Simulation summary

rutile-type SiO2, Na replacing Si, x_Na = 25% by DFT (r2SCAN) => unit cell dimension a 4.552 Å, unit-cell parameter c 2.809 Å, average distance from the dopant site to its 6 nearest neighbors 2.142 Å, atomic volume change ΔΩ/Ω_0 22.34 %
GaAs [Cmc21] by DFT (r2SCAN) => unit cell dimension a 3.994 Å, lattice parameter b 6.917 Å, unit-cell parameter c 6.588 Å, density ρ 5.279 g/cm³, ⟨d_NN⟩ 2.451 Å, average nearest-neighbor distance around As (CN = 4) 2.454 Å [experiment: GaAs (zincblende, F-43m): density = 5.36 g/cm³]
cubic Laves phase NbCo2, Ir replacing Nb, substituted fraction x = 1/8 by DFT-PBEsol => unit cell dimension a 6.633 Å, average distance from the dopant site to its 16 nearest neighbors 2.752 Å, atomic volume change ΔΩ/Ω_0 -0.825 %
Ca4GaSb [P4/mmm] by DFT (r2SCAN) => unit cell dimension a 5.212 Å, unit-cell parameter c 7.434 Å
PtAgCu5Al [R3m] by DFT (r2SCAN) => unit cell dimension a 4.174 Å, unit-cell parameter c 20.74 Å
1T-PtTe2, Ge replacing Pt, substituted fraction x = 1/9 by DFT (r2SCAN) => unit cell dimension a 4.032 Å, unit-cell parameter c 5.612 Å, average distance from the dopant site to its 6 nearest neighbors 2.803 Å, atomic volume change ΔΩ/Ω_0 0.728 %
MgTe [F-43m], Bi replacing Mg, substituted fraction x = 1/16 by DFT (r2SCAN) => unit cell dimension a 6.512 Å, average distance from the dopant site to its 4 nearest neighbors 3.116 Å, atomic volume change ΔΩ/Ω_0 2.169 %
NbVCo2Ge2 [Pm] by DFT (r2SCAN) => unit cell dimension a 7.884 Å, lattice parameter b 3.943 Å, unit-cell parameter c 11.82 Å
Cr5Ir [P4/mmm] by DFT-PBEsol => unit cell dimension a 2.817 Å, unit-cell parameter c 8.836 Å, density ρ 10.71 g/cm³, ⟨d_NN⟩ 2.439 Å, minimum atomic pair distance r_min 2.397 Å
NbRh2Pt [P4/mmm] by DFT (r2SCAN) => unit cell dimension a 3.930 Å, unit-cell parameter c 3.836 Å
TaPO5 [P4/nmm], Ge replacing P, substituted fraction x = 1/8 by DFT (r2SCAN) => unit cell dimension a 6.497 Å, unit-cell parameter c 3.991 Å, average distance from the dopant site to its 4 nearest neighbors 1.713 Å, atomic volume change ΔΩ/Ω_0 1.221 %
Nb2CrCo [P4/mmm] by DFT (r2SCAN) (remark: doubtful: a missing or small moment may come from starting with too little spin, or none) => unit cell dimension a 3.087 Å, unit-cell parameter c 6.022 Å, density ρ 8.585 g/cm³, ⟨d_NN⟩ 2.649 Å, average nearest-neighbor distance around Nb (CN = 14) 2.828 Å
ε-TiO, Ca replacing Ti (6-fold site), substituted fraction x = 1/18 by DFT (r2SCAN) => unit cell dimension a 5.019 Å, unit-cell parameter c 2.883 Å, average distance from the dopant site to its 6 nearest neighbors 2.219 Å, atomic volume change ΔΩ/Ω_0 2.182 %
ordered Zr0.5Ti0.5Ni2Al [P4/mmm] by DFT (r2SCAN) => unit cell dimension a 4.199 Å, unit-cell parameter c 6.029 Å, density ρ 6.684 g/cm³, ⟨d_NN⟩ 2.554 Å, average nearest-neighbor distance around Zr (CN = 14) 2.793 Å
Mg3Ga [Fmmm] by DFT-PBEsol => unit cell dimension a 6.134 Å, lattice parameter b 6.142 Å, unit-cell parameter c 8.575 Å, density ρ 2.933 g/cm³, ⟨d_NN⟩ 3.050 Å, average nearest-neighbor distance around Mg (CN = 12) 3.057 Å
PdAl [P213], Mn replacing Pd, substituted fraction x = 1/32 by DFT (r2SCAN) => unit cell dimension a 4.869 Å, average distance from the dopant site to its 13 nearest neighbors 2.800 Å, atomic volume change ΔΩ/Ω_0 0.271 %